Calculated properties

LDA+U predicts that PdPt2Co3O6 (#12) (remark: doubtful: it includes the strain energy of another functional's geometry) has an energy of mixing from PdCoO2 and PtCoO2 in the R-3m structure of 1.953 meV/atom.